Calculated properties

attack of H₂O₂ on the oxidized zirconium nitride surface model Zr(OH)₃-NHZr(OH)₃ in water that cleaves Zr–N and leaves O–O intact (microsolvated by 3 extra waters, 1 mol/L etchant, metal binds the entering ligand first) was studied in PBE0-D3(BJ)/SMD//B3LYP-D4 (remark: this method missed its lab check; includes the metal's uptake of water; the metal may hold too few waters; forms with a further bridge, which can be much lower, were left out), where its reactant-complex free energy at 25 °C, referenced to the free reactants equals -111.2 kJ/mol, its G(first intermediate) − G(separated reactants) at 25 °C (intermediate with the bond intact and a new non-water group on the metal) equals -116.4 kJ/mol, its free energy of the second transition state (2 hydrogen transfers) with respect to the isolated reactants at 25 °C equals -77.6 kJ/mol, its relative free energy of the bond-intact second intermediate bearing a new non-aqua ligand on the metal (25 °C, sum of isolated reactants set to zero) equals -135.1 kJ/mol, its G_rel of intermediate 3 (bond intact, new non-H2O ligand on metal, zero at separated reactants, 25 °C) equals -138.5 kJ/mol and its G_rel of the product complex (25 °C, reference: infinitely separated reactants) equals -181.9 kJ/mol. the B–F bond-breaking reaction between [B(OH)₂F-F]⁻ and OH⁻ in aqueous medium (extra explicit H2O: 3, etchant: 1 mol/L, mechanism: dissociative) was studied in PBE0-D3(BJ)/SMD//B3LYP-D4 (remark: this method missed its lab check; continuum solvation is poor at so high a charge), where its reactant-complex free energy at 25 °C, referenced to the free reactants equals 30.7 kJ/mol, its Gibbs energy of the first transition state relative to the separated reactants (B-F breaks, 25 °C) equals 66.2 kJ/mol, its ΔG(intermediate) vs. separated reactants (bond broken, site left vacant, 25 °C) equals 32.3 kJ/mol, its ΔG(TS2, B–O formation + H transfer) vs. separated reactants at 25 °C equals 75.1 kJ/mol and its G_rel of the product complex (25 °C, reference: infinitely separated reactants) equals 1.5 kJ/mol. Within ωB97M-V/SMD//B3LYP-D4, Ge–Ge bond scission in Ge(GeH₃)(OH)₂-GeH₃ (Ge cluster model) by aqueous OH⁻ in the presence of N(CH₃)₄⁺ (1 M pre-complexed etchant, +3 explicit H2O, associative route) (remark: this method missed its lab check) is found to have a reactant-complex free energy at 25 °C, referenced to the free reactants of 0.5 kJ/mol, a ΔG_TS1 relative to the sum of the isolated reactants (Ge–O bond making, T = 25 °C) of 33.3 kJ/mol, a Gibbs free energy of the first intermediate (adduct) relative to the separated reactants at 25 °C of 15.7 kJ/mol, a Gibbs energy change from the separated reactants to transition state 2 (Ge–Ge bond scission) at 25 °C of 47.1 kJ/mol, a ΔG of the second intermediate vs. separated reactants (bond broken, new group bound to the center, 25 °C) of 33.4 kJ/mol and a ΔG(separated reactants → H-transfer TS3) at 25 °C of 63.0 kJ/mol. Within ωB97M-V/C-PCM//B3LYP-D4, the aqueous cleavage of the Si-Si bond of SiH2(SiH3)-SiH3 (a cluster model of silicon) by HCl (3 further explicit waters, etchant at 1 mol/L, its parts already together, direct path with no adduct) (remark: this method missed its lab check) is found to have a reactant-complex free energy at 25 °C, referenced to the free reactants of 35.7 kJ/mol, a Gibbs energy of the transition state relative to the separated reactants (Si-Cl forms, Si-Si breaks and H transfer, 25 °C) of 131.1 kJ/mol and a G_rel of the product complex (25 °C, reference: infinitely separated reactants) of -35.6 kJ/mol. Within PBE0-D3(BJ)/SMD//B3LYP-D4, Si-O bond breaking by H₃PO₄ in the water-solvated Si(CH₃)(OH)₂-OSiH₃ cluster model of a low-permittivity organosilicate (explicit solvation by 3 further H2O, 1 mol dm⁻³ etchant, by an associative mechanism) (remark: this method missed its lab check) is found to have a reactant-complex free energy at 25 °C, referenced to the free reactants of 14.2 kJ/mol, a ΔG_TS1 relative to the sum of the isolated reactants (Si–O bond making, T = 25 °C) of 72.2 kJ/mol, a free energy of the adduct intermediate relative to the isolated reactants at 25 °C of 66.3 kJ/mol, a relative Gibbs energy of TS2 (Si-O cleavage and H transfer, 25 °C, separated reactants = 0) of 82.2 kJ/mol and a G_rel of the product complex (25 °C, reference: infinitely separated reactants) of 14.3 kJ/mol. Within ωB97M-V/C-PCM//B3LYP-D4, the breaking of the silicon–silicon bond in SiH(GeH₃)₂-SiH₃ (a molecular model of SiGe) by reaction with liquid water (extra explicit H2O: 3, medium: pure water, mechanism: direct with no adduct) (remark: this method missed its lab check) is found to have a reactant-complex free energy at 25 °C, referenced to the free reactants of 31.3 kJ/mol, a Gibbs free energy of TS1 (Si–O formation, Si–Si cleavage and H transfer) relative to the separated reactants at 25 °C of 159.9 kJ/mol, a G(intermediate) − G(separated reactants) at 25 °C (bond broken, new group on the center) of 148.2 kJ/mol and a G_rel of the product complex (25 °C, reference: infinitely separated reactants) of -32.9 kJ/mol. the aqueous cleavage of the Ge-H bond of Ge(SiH3)3-H (a cluster model of SiGe) by HF2⁻ (3 further explicit waters, etchant at 1 mol/L, direct path with no adduct) was studied in ωB97M-V/C-PCM//B3LYP-D4 (remark: this method missed its lab check), where its reactant-complex free energy at 25 °C, referenced to the free reactants equals 36.3 kJ/mol, its Gibbs free energy of activation for Ge–F bond formation, Ge–H bond cleavage and H transfer at 25 °C relative to the separated reactants equals 144.9 kJ/mol and its G_rel of the product complex (25 °C, reference: infinitely separated reactants) equals 27.8 kJ/mol. the aqueous cleavage of the Si-O bond of SiF2-O in the ring SiF2O(SiH2O)2 (a cluster model of strained SiO2) by F⁻ (explicit solvation by 3 further H2O, 1 mol dm⁻³ etchant, by an associative mechanism) was studied in LC-ωPBE-D3(BJ)/SMD//B3LYP-D4 (remark: this method missed its lab check), where its reactant-complex free energy at 25 °C, referenced to the free reactants equals 16.5 kJ/mol, its Gibbs free energy of the first intermediate (adduct) relative to the separated reactants at 25 °C equals 0.6 kJ/mol, its ΔG_TS2 relative to the free reactants (Si-O bond forming, T = 25 °C) equals 15.2 kJ/mol, its ΔG of the second intermediate vs. separated reactants (adduct, 25 °C) equals -0.8 kJ/mol, its Gibbs free energy of the third transition state (Si–O cleavage with 3 H transfers) relative to the separated reactants at 25 °C equals 32.0 kJ/mol and its G_rel of the product complex (25 °C, reference: infinitely separated reactants) equals -19.3 kJ/mol.